* monoclinic Cs2RbTlCl4 [P2/m]: r2SCAN+rVV10 Tl 6p electron count per atom (filled states) 0.7, Cl 3p electron count per atom (filled states) 5.7, Cl 3p-band center vs. VBM (occupied states) -1.25 eV
* orthorhombic Mg2NbIr2 [Cmmm]: DFT-r2SCAN Nb 4d electron count per atom (filled states) 4.1, barycentre of the filled part of the Nb 4d band referenced to the Fermi energy -3.29 eV, Ir 5d electron count per atom (filled states) 8.2, barycentre of the filled part of the Ir 5d band referenced to the Fermi energy -3.09 eV
* tetragonal CePdGa6 [P4/mmm]: DFT-r2SCAN Ce 5d electron count per atom (filled states) 2.1, barycentre of the filled part of the Ce 5d band referenced to the Fermi energy -2.75 eV, Ce 4f electron count per atom (filled states) 1.2, barycentre of the filled part of the Ce 4f band referenced to the Fermi energy -0.41 eV, Pd 4d electron count per atom (filled states) 9.2, barycentre of the filled part of the Pd 4d band referenced to the Fermi energy -4.02 eV
* orthorhombic C5H9DyN2O8 [C2221]: r2SCAN+rVV10 C 2p electron count per atom (filled states) 2.0, C 2p-band center vs. VBM (occupied states) -5.53 eV, O 2p electron count per atom (filled states) 4.7, O 2p-band center vs. VBM (occupied states) -2.60 eV
* orthorhombic LaY2Ga4 [Immm]: DFT-r2SCAN Ga 4s electron count per atom (filled states) 1.0, barycentre of the filled part of the Ga 4s band referenced to the Fermi energy -6.39 eV, Ga 4p electron count per atom (filled states) 2.4, barycentre of the filled part of the Ga 4p band referenced to the Fermi energy -2.06 eV
* PdCrTeO6 [P42nm]: DFT-r2SCAN Pd 4d electron count per atom (filled states) 8.1, barycentre of the filled part of the Pd 4d band referenced to the Fermi energy -3.91 eV, Cr 3d electron count per atom (filled states) 4.0, barycentre of the filled part of the Cr 3d band referenced to the Fermi energy -2.81 eV, Te 5s electron count per atom (filled states) 0.8, barycentre of the filled part of the Te 5s band referenced to the Fermi energy -11.43 eV
* orthorhombic KLiBaF4 [Cmcm]: DFT-r2SCAN K 3p electron count per atom (filled states) 6.0, K 3p-band center vs. VBM (occupied states) -9.72 eV, Ba 5p electron count per atom (filled states) 5.9, Ba 5p-band center vs. VBM (occupied states) -8.59 eV, F 2p electron count per atom (filled states) 5.8, F 2p-band center vs. VBM (occupied states) -0.95 eV
* ternary skutterudite Ge3Ir2S3: DFT-r2SCAN S 3p electron count per atom (filled states) 4.4, S 3p-band center vs. VBM (occupied states) -4.58 eV
* rhombohedral Cu6Si [R-3m]: DFT-r2SCAN Cu 3d electron count per atom (filled states) 9.8, barycentre of the filled part of the Cu 3d band referenced to the Fermi energy -3.34 eV, Si 3p electron count per atom (filled states) 3.5, barycentre of the filled part of the Si 3p band referenced to the Fermi energy -4.54 eV
* tetragonal BaPdGa3 [I4mm]: DFT-r2SCAN Ba 5p electron count per atom (filled states) 5.9, barycentre of the filled part of the Ba 5p band referenced to the Fermi energy -13.27 eV, Pd 4d electron count per atom (filled states) 9.3, barycentre of the filled part of the Pd 4d band referenced to the Fermi energy -3.14 eV, Ga 4s electron count per atom (filled states) 1.2, barycentre of the filled part of the Ga 4s band referenced to the Fermi energy -5.95 eV
* monoclinic VNi2Ir8 [C2/m]: DFT-r2SCAN V 3d electron count per atom (filled states) 3.8, barycentre of the filled part of the V 3d band referenced to the Fermi energy -2.62 eV, Ni 3d electron count per atom (filled states) 8.8, barycentre of the filled part of the Ni 3d band referenced to the Fermi energy -1.91 eV, Ir 5d electron count per atom (filled states) 7.9, barycentre of the filled part of the Ir 5d band referenced to the Fermi energy -3.82 eV
* GdPtAs [P63/mmc]: DFT-r2SCAN As 4s electron count per atom (filled states) 1.5, barycentre of the filled part of the As 4s band referenced to the Fermi energy -11.90 eV, As 4p electron count per atom (filled states) 3.8, barycentre of the filled part of the As 4p band referenced to the Fermi energy -3.84 eV
* Y6Sb2As3Te [C2/m]: r2SCAN+rVV10 Y 4d electron count per atom (filled states) 2.0, Sb 5s electron count per atom (filled states) 1.5, barycentre of the filled part of the Sb 5s band referenced to the Fermi energy -9.46 eV, Sb 5p electron count per atom (filled states) 3.9, barycentre of the filled part of the Sb 5p band referenced to the Fermi energy -2.51 eV, As 4s electron count per atom (filled states) 1.5
* orthorhombic Nb4As3 [Cmcm]: DFT-r2SCAN Nb 4d electron count per atom (filled states) 4.4, barycentre of the filled part of the Nb 4d band referenced to the Fermi energy -2.88 eV, As 4s electron count per atom (filled states) 1.4, barycentre of the filled part of the As 4s band referenced to the Fermi energy -12.26 eV, As 4p electron count per atom (filled states) 3.5, barycentre of the filled part of the As 4p band referenced to the Fermi energy -4.48 eV
* tetragonal La3Hf [I4/mmm]: DFT-r2SCAN Hf 5d electron count per atom (filled states) 2.5, barycentre of the filled part of the Hf 5d band referenced to the Fermi energy -0.88 eV, La 5d electron count per atom (filled states) 2.5, barycentre of the filled part of the La 5d band referenced to the Fermi energy -1.08 eV, La 4f electron count per atom (filled states) 0.1, barycentre of the filled part of the La 4f band referenced to the Fermi energy -0.63 eV
* K2Ag2GeBr6 [C2/m]: r2SCAN+rVV10 Ge 4p electron count per atom (filled states) 1.6, Br 4p electron count per atom (filled states) 5.5, Br 4p-band center vs. VBM (occupied states) -2.37 eV
* orthorhombic Pd5PtIn2 [Pbam]: DFT-r2SCAN Pd 4d electron count per atom (filled states) 9.3, barycentre of the filled part of the Pd 4d band referenced to the Fermi energy -2.54 eV, Pt 5d electron count per atom (filled states) 9.1, barycentre of the filled part of the Pt 5d band referenced to the Fermi energy -2.74 eV, In 5s electron count per atom (filled states) 1.1, barycentre of the filled part of the In 5s band referenced to the Fermi energy -6.04 eV
* tetragonal Zr2TaPd [P4/mmm]: DFT-r2SCAN Zr 4d electron count per atom (filled states) 3.0, barycentre of the filled part of the Zr 4d band referenced to the Fermi energy -1.95 eV, Ta 5d electron count per atom (filled states) 4.0, barycentre of the filled part of the Ta 5d band referenced to the Fermi energy -1.56 eV, Pd 4d electron count per atom (filled states) 9.2, barycentre of the filled part of the Pd 4d band referenced to the Fermi energy -3.81 eV
* trigonal Sc6Sn2O [P-3m1]: DFT-r2SCAN Sc 3d electron count per atom (filled states) 1.9, barycentre of the filled part of the Sc 3d band referenced to the Fermi energy -1.73 eV, Sn 5s electron count per atom (filled states) 1.4, barycentre of the filled part of the Sn 5s band referenced to the Fermi energy -8.20 eV, Sn 5p electron count per atom (filled states) 3.4, barycentre of the filled part of the Sn 5p band referenced to the Fermi energy -2.88 eV
* triclinic BiSe2 [P1]: r2SCAN+rVV10 Bi 6s electron count per atom (filled states) 1.9, Bi 6s-band center vs. VBM (occupied states) -10.47 eV, Bi 6p electron count per atom (filled states) 2.3, Se 4p electron count per atom (filled states) 4.4, Se 4p-band center vs. VBM (occupied states) -2.41 eV
* rhombohedral BaRh2Ga [R-3m]: DFT-r2SCAN Ga 4p electron count per atom (filled states) 2.3, barycentre of the filled part of the Ga 4p band referenced to the Fermi energy -2.90 eV
* monoclinic C11H8N2S [P21]: r2SCAN+rVV10 S 3p electron count per atom (filled states) 3.8, S 3p-band center vs. VBM (occupied states) -3.59 eV
* Sc5RuPt4 [P4/mmm]: DFT-r2SCAN Sc 3d electron count per atom (filled states) 1.8, barycentre of the filled part of the Sc 3d band referenced to the Fermi energy -2.85 eV, Ru 4d electron count per atom (filled states) 7.5, barycentre of the filled part of the Ru 4d band referenced to the Fermi energy -2.07 eV, Pt 5d electron count per atom (filled states) 9.0, barycentre of the filled part of the Pt 5d band referenced to the Fermi energy -3.81 eV
* triclinic C17H14Cu2I2NP [P-1]: r2SCAN+rVV10 C 2p electron count per atom (filled states) 2.8, C 2p-band center vs. VBM (occupied states) -5.81 eV, P 3p electron count per atom (filled states) 2.7, P 3p-band center vs. VBM (occupied states) -5.09 eV, I 5p electron count per atom (filled states) 5.5, I 5p-band center vs. VBM (occupied states) -2.37 eV
* trigonal V10Ge6C [P-31m]: DFT-r2SCAN V 3d electron count per atom (filled states) 4.0, barycentre of the filled part of the V 3d band referenced to the Fermi energy -2.19 eV, Ge 4s electron count per atom (filled states) 1.3, barycentre of the filled part of the Ge 4s band referenced to the Fermi energy -9.85 eV, Ge 4p electron count per atom (filled states) 3.1, barycentre of the filled part of the Ge 4p band referenced to the Fermi energy -4.02 eV
* monoclinic CrSbI6 [C2]: r2SCAN+U+rVV10 Cr 3d electron count per atom (filled states) 4.7, Cr 3d-band center vs. VBM (occupied states) -2.73 eV, Sb 5s electron count per atom (filled states) 2.0, Sb 5s-band center vs. VBM (occupied states) -8.25 eV, Sb 5p electron count per atom (filled states) 2.4, I 5p electron count per atom (filled states) 5.2
* monoclinic Ba12RhPt5 [C2/m]: r2SCAN+rVV10 Ba 5p electron count per atom (filled states) 6.0, barycentre of the filled part of the Ba 5p band referenced to the Fermi energy -14.01 eV, Rh 4d electron count per atom (filled states) 9.1, barycentre of the filled part of the Rh 4d band referenced to the Fermi energy -1.64 eV, Pt 5d electron count per atom (filled states) 9.5, barycentre of the filled part of the Pt 5d band referenced to the Fermi energy -2.90 eV
* Ac6BiO12 [R-3]: DFT-r2SCAN Ac 5f electron count per atom (filled states) 0.4, barycentre of the filled part of the Ac 5f band referenced to the Fermi energy -1.20 eV, O 2p electron count per atom (filled states) 4.8, barycentre of the filled part of the O 2p band referenced to the Fermi energy -1.27 eV
* Tl2SrSnO6 [R3]: DFT-r2SCAN Tl 6s electron count per atom (filled states) 0.8, Tl 6s-band center vs. VBM (occupied states) -5.00 eV, Tl 6p electron count per atom (filled states) 0.7, Tl 6p-band center vs. VBM (occupied states) -2.36 eV, Sn 5s electron count per atom (filled states) 0.7, Sn 5s-band center vs. VBM (occupied states) -5.61 eV
* cubic PbHfO3 [Pm-3m]: DFT-r2SCAN Pb 6s electron count per atom (filled states) 1.9, Pb 6s-band center vs. VBM (occupied states) -5.95 eV, Pb 6p electron count per atom (filled states) 0.8, Pb 6p-band center vs. VBM (occupied states) -2.78 eV, Hf 5d electron count per atom (filled states) 1.7, Hf 5d-band center vs. VBM (occupied states) -3.12 eV
* monoclinic Cs2Na2ThO4 [C2/m]: DFT-r2SCAN Cs 5p electron count per atom (filled states) 5.9, Cs 5p-band center vs. VBM (occupied states) -8.10 eV, Th 6d electron count per atom (filled states) 1.5, Th 6d-band center vs. VBM (occupied states) -1.80 eV, Th 5f electron count per atom (filled states) 0.7, Th 5f-band center vs. VBM (occupied states) -0.79 eV
* orthorhombic VMo2Si [Ama2]: DFT-r2SCAN V 3d electron count per atom (filled states) 4.0, barycentre of the filled part of the V 3d band referenced to the Fermi energy -2.08 eV, Mo 4d electron count per atom (filled states) 5.4, barycentre of the filled part of the Mo 4d band referenced to the Fermi energy -2.87 eV, Si 3p electron count per atom (filled states) 2.9, barycentre of the filled part of the Si 3p band referenced to the Fermi energy -4.13 eV